r2SCAN+rVV10 predicts that Hf0.5Zr0.5O2 (monoclinic, P21/c) with an Se anion-site fraction of 1.56% (stress-free, one quasi-random Hf16Zr16O63Se cell) has an effective coordination number around Se of 3.7 and an average bond length lav of Se of 2.570 angstrom.